Q: What does one-shot HSE06 on r2SCAN+rVV10 orbitals and geometries give for a free-standing (-101) film of 8 cation layers cut from monoclinic (P21/c) Hf0.5Zr0.5O2 (Hf and Zr in alternate planes, bare) (remark: not checked against measurements; the k-mesh can miss a band edge)?
A: The ionization energy averaged over both surfaces is 7.50 eV, the E_vac − E_CBM averaged over both faces is 1.68 eV and the calculated band-gap energy (counting any surface states) is 5.81 eV.

Task: estimate the one-shot HSE06 on r2SCAN+rVV10 orbitals and geometries result for a free-standing (110) film of 8 cation layers cut from monoclinic (P21/c) HfO2 (at -3% biaxial strain, bare) (remark: this method missed its lab check; the k-mesh can miss a band edge).
Answer: ionization energy from the bulk VBM averaged over both surfaces 7.19 eV

Task: estimate the r2SCAN+rVV10 result for a free-standing (111) film of 5 cation layers cut from polar orthorhombic (Pca21) ZrO2 (polar axis c, 1×2 cell, with 1 × (OH⁻ added on the positive face and H⁺ added on the negative face) per 92 Å² cell) (remark: not checked against measurements; sensitive to the arrangement of H; the k-mesh can miss a band edge).
Answer: ionization energy I at the face with positive polarization charge 5.95 eV, ionization energy of the negative polar surface 6.69 eV, χ (P⁺ surface) 2.45 eV, χ (P⁻ surface) 3.19 eV and calculated band-gap energy (counting any surface states) 3.50 eV